r²SCAN gives Zr2PtNiGe2 [R3m, No. 160] a hole effective mass m_h* harmonically averaged over directions of 0.614 m_e, an arithmetic mean of the Voigt and Reuss shear moduli of 73.64 GPa, a VRH-averaged elastic modulus E of 190.2 GPa, a single-crystal elastic constant C11 of 250.2 GPa and a single-crystal elastic constant C12 of 106.0 GPa.

r2SCAN+rVV10 predicts that Nb2Pt2Se5Te3 [P3m1, No. 156] has a lowest optical-branch frequency at the BZ center (negative for an imaginary mode) of 15.35 cm⁻¹.

r2SCAN+rVV10 predicts that Sc4N2Te3 [Pnma] (+3% uniaxial strain along [100]) has a mean atomic volume of 22.7 Å³ per atom.

HSE predicts that ScZn3AlO6 [R3m, No. 160] ((11-20) biaxial strain, ε = -2.25%) has a mean atomic volume of 11.0 Å³ per atom.

r²SCAN predicts that AuAg4CuSn4 [Pm, No. 6] ((100) biaxial strain, ε = +0.5%) has a calculated electronic band gap of 0.00 eV.

HSE gives Co2Te [Cmcm, No. 63] a calculated electronic band gap of 0.00 eV.

MACE-MPA-0 (machine-learned potential) predicts that AuInO2 [R-3m, No. 166] (fixed AgInO2 cell) (remark: without LO-TO splitting) has a highest optical phonon frequency at Γ of 505 cm⁻¹.

GGA-PBEsol predicts that BaNiO3 [P63mc] (+1% biaxial strain in the (10-10) plane) has a calculated lowest direct bandgap of 1.190 eV.

vdW-DF-C09 predicts that Ga6Al2Se5S3 [P3m1, No. 156] ((0001) biaxial strain, ε = +3%) has a calculated lowest direct bandgap of 0.819 eV.

DFT-LDA predicts that CrFeIr2 [Pmmm, No. 47] ((001) biaxial strain, ε = +1%) has an orbital part of the moment on the most strongly magnetic element of 0.079 μ_B, a total energy per atom referenced to zero strain of 5.310 meV/atom and an average in-plane stress (tensile positive) of 6.951 GPa.

rev-vdW-DF2 gives Ti2Pt2S3Se5 [Pm, No. 6] a R at 589 nm of 45.00 %, a n at 589 nm of 3.235, an extinction coefficient κ (λ = 589 nm) of 2.365, a n at 193 nm of 2.037 and an extinction coefficient κ (λ = 193 nm) of 1.763.

mBJ predicts that Ca3In3Sn2VO14 [P321, No. 150] has a median photon energy hν for optical transitions of 8.522 eV.

HSE gives Ag2CuSbS4 [I-42m, No. 121] a calculated electronic band gap of 0.72 eV.

rev-vdW-DF2 predicts that PbTeS4 [P2/m, No. 10] has a B_0 of 32 GPa.

BEEF-vdW gives VPt4Ni3Si4 [Pm, No. 6] a mean density of states in a window of roughly ±0.4 eV centred on E_F of 0.590 states/eV per atom.

PBEsol+DMFT gives Mn2Fe5Al [I4/mmm, No. 139] a maximum long-time d-shell magnetic moment in the paramagnetic phase of 2.252 μ_B and a maximum instantaneous local moment of a d shell of 2.559 μ_B.

GGA-PBEsol predicts that Ni2Sn3 [P-3m1, No. 164] has a mean density of states in a window of roughly ±0.2 eV centred on E_F of 0.522 states/eV per atom.

r2SCAN+D3(BJ) predicts that C6BrCl2N3O6 [C2, No. 5] (under 1.5 GPa pressure) has a D_calc of 2.208 g/cm^3, a mean nearest-neighbor separation of 1.364 Å and a first-shell ⟨d⟩ at the Br site of 1.864 Å.

DFT-LDA predicts that L10 TiIr (under +5.4% shear between [001] and [100]) has a mean density of states in a window of roughly ±0.2 eV centred on E_F of 0.956 states/eV per atom, a Fermi velocity averaged over the Fermi surface of 4.491 10⁵ m/s, a total energy per atom referenced to zero strain of 10.13 meV/atom and a shearing stress of 4.470 GPa.

HSE predicts that Cd2WMoN4 [P-6m2, No. 187] (fixed Zn2WMoN4 cell) has a calculated lowest direct bandgap of 2.208 eV.

GGA-PBEsol predicts that Ba2LaTaO6 [P21/c] (+2.4% biaxial strain in the (010) plane, other dimensions held) (remark: doubtful: two programs disagree under PBEsol) has a total energy per atom referenced to zero strain of 15.63 meV/atom.

r²SCAN predicts that Tl3SbF6 [R3, No. 146] has an enthalpy of formation of -2.17 eV/atom.

r²SCAN predicts that Sc3Y2Ga2N7 [R3m, No. 160] ((0001) biaxial strain, ε = +2.4%) has a CBM effective mass of 0.43 m_e.

HLE17 predicts that Mg3LuSc2N3O3 [C2/m, No. 12] has a hole effective mass m_h* harmonically averaged over directions of 0.399 m_e.